Calculated properties

DFT (r2SCAN) predicts that the NiAs-type AlP(11-20) surface (P63/mmc) (10.7 Å slab) has a surface energy of 0.96 J/m².